Simulation summary

- lanthanum diantimonide (space group Cmce): GGA-PBEsol (remark: doubtful) mean density of states in a window of roughly ±0.4 eV centred on EF 0.398 states/eV per atom
- In₃ScN₄ (space group Pm3̄m): PBE0 (remark: doubtful: the step to a band edge, which was taken from another method's bands, may not hold here) calculated band-gap energy 1.68 eV